First-principles data

GaCu3Mg2 (No. 166), (10-17) surface; DFT (r2SCAN); work function 4.04 eV
PdBaLi (No. 62), (101) surface; DFT (r2SCAN); work function 2.11 eV
Cs3Sr2Ta3O10 (P21/m), (001) surface; r²SCAN+rVV10; work function 2.05 eV
Zr2BeSiTe2 (No. 115), (001) surface; DFT (r2SCAN); work function 4.70 eV
Pd3Nb (No. 194), (10-10) surface; DFT (r2SCAN); work function 4.75 eV
Rh5FeSm2B2 (No. 127), (101) surface; DFT (r2SCAN); work function 3.25 eV
Fe2Mn3Ge3 (No. 193), (0001) surface; DFT (r2SCAN); work function 4.14 eV
SnNiLi (No. 216), (210) surface, spin polarization neglected; DFT (r2SCAN); work function 3.48 eV
ScRu2Al (Fm-3m), (331) surface; DFT (r2SCAN); work function 4.10 eV
Nb2MoGe2 (P4/mbm), (111) surface; DFT (r2SCAN); work function 4.51 eV
AlZnCu2Pt4 (No. 123), (111) surface; DFT (r2SCAN); work function 4.76 eV
Sc2WAl3 (R-3m), (11-20) surface; DFT (r2SCAN); work function 4.27 eV
ZnFe3Ti2 (No. 164), (11-21) surface; DFT (r2SCAN); work function 3.86 eV
TcVSi4 (No. 11), (10-2) surface; DFT (r2SCAN); work function 4.52 eV
IrNiP6 (No. 12), (010) surface; DFT (r2SCAN); work function 5.24 eV
Ni11Mo3C2 (No. 65), (010) surface, spin polarization neglected; DFT (r2SCAN); work function 5.21 eV